{"compound": "RuPS", "space_group": "No. 14", "system": "(100)-oriented surface, film thickness 10.7 Å", "method": "DFT (r2SCAN)", "ionisation energy [eV]": 5.29}